Simulation summary

* La2Fe3Sn5 (P4/mnc): r2SCAN (remark: the magnetic order is undecided) net magnetic moment 0.6 μB per atom
* CuPd2F6 (P21/c): r²SCAN+rVV10 net magnetic moment 0.0 μB per atom
* GeRuSiO6 (P-31m, trigonal): r2SCAN (remark: the magnetic order is undecided) net magnetic moment 0.0 μB per atom
* Cr2Si5O12 (F222, orthorhombic): r²SCAN+U net magnetic moment 0.0 μB per atom